| Compound | Case | Theory | Result |
|---|---|---|---|
| gaseous Zn(nPr)⁺ | singlet, cation of: propylzinc | ωB97X-D3(BJ) | Zn–C interatomic distance (central atom to ligand) 2.013 angstrom |
| gaseous ZnMeCl⁻ | doublet, anion of: chloro(methyl)zinc | ωB97X-D3(BJ) | R_Zn–C 2.036 angstrom; R_Zn–Cl 2.317 angstrom; θ(C–Zn–Cl) 117 degrees |